Simulation summary

Ba4Mg4Al3Ga (I4mm); WC (remark: doubtful: it includes the strain energy of another functional's geometry); formation energy: -0.24 eV atom⁻¹
Rh<sub>4</sub>MgGe<sub>6</sub> (#121), neutral N interstitial (N<sub>i</sub>), 33-atom host supercell, chemical potentials taken from the elemental phases; rMS-RPBEl (remark: doubtful: it includes the strain energy of another functional's geometry); energy of formation: 2.09 eV
(0 0 1)-oriented HfAg<sub>2</sub>BaSe<sub>4</sub> surface (#23), 12.8 Å thick film; PBEsol; ionization potential: 5.03 eV
GaRhMg (#157); PBEsol; density of electronic states g(E) within roughly 0.4 eV on either side of the Fermi level: 0.388 states/eV per atom
BiLuO<sub>4</sub> (#13); r2SCAN; cell volume per atom: 12.6 A^3/atom
ZnMn<sub>2</sub>C (#194); r2SCAN; density of electronic states g(E) within roughly 0.2 eV on either side of the Fermi level: 0.420 states/eV per atom; DOS spin polarization near E<sub>F</sub>: -36.60 %; largest single-site spin moment (m<sub>max</sub>): 2.562 μB
Sn<sub>2</sub>CdPbS<sub>4</sub> (#6), sheet, layer number N = 1; rVV10 (remark: doubtful); ionization potential: 3.94 eV
CuPdIrTi (#216); PBEsol+DMFT; max. long-lived d moment (PM state): 0.085 μB; largest instantaneous d-shell magnetic moment: 1.550 μB; quasiparticle mass enhancement: 1.075
Co3Sn4 (R-3m), (10-11) surface, 10.3 Å film; LDA; density of electronic states g(E) within roughly 0.2 eV on either side of the Fermi level: 0.976 states/eV per atom
CoMo<sub>4</sub>Ta<sub>5</sub>, (110) film, thickness ~9 Å, Ru replacing the outermost Co atoms; HSE06; density of electronic states g(E) within roughly 0.2 eV on either side of the Fermi level: 0.507 states/eV per atom; DOS spin polarization near E<sub>F</sub>: -0.47 %; largest single-site spin moment (m<sub>max</sub>): 1.840 μB
kesterite ZnCu<sub>2</sub>GeS<sub>4</sub>, substitutional Rh on the Ge site (Rh<sub>Ge</sub>), sublattice concentration 1/4; r2SCAN; lattice constant a: 5.317 Å; unit cell dimension c: 10.45 Å; mean distance between the dopant and its 4 nearest neighbours: 2.274 Å; relative change in volume per atom: -0.333 %
PdPtMgGe (#216); r2SCAN+rVV10; density of electronic states g(E) within roughly 0.2 eV on either side of the Fermi level: 0.414 states/eV per atom; average v<sub>F</sub>: 7.081 10⁵ m/s